Calculated properties

At the r²SCAN level, BaSr2Nb6F20 in No. 9 shows an ε_elec from r2SCAN of 2.75.